Calculated properties

N2 Na2 Si1 in No. 72 | HSE06 | calculated least direct gap 3.87 eV | density 2.73 g/cm³ | energy above competing phases 13 meV/atom
cesium tin bromide in No. 140 | HSE06 | calculated least direct gap 0.93 eV
F6 Mn2 V1 in No. 136 | r2SCAN+U | calculated least direct gap 2.01 eV
copper titanate in No. 9 | r2SCANh | calculated least direct gap 2.48 eV | density 5.19 g/cm³
Ag2 Cd1 Ge1 S3 Se1 in No. 31 | HSE06 | calculated least direct gap 1.49 eV
Ag1 Fe1 O8 S2 in No. 12 | r2SCAN+U | calculated least direct gap 1.37 eV
Br6 Hf3 Se4 Tl2 in No. 147 | HSE06 | calculated least direct gap 1.21 eV
cesium hexachlorotantalate in No. 15 | HSEsol | calculated least direct gap 4.08 eV | calculated band gap with spin-orbit coupling 3.99 eV | density 3.69 g/cm³ | energy above competing phases -79 meV/atom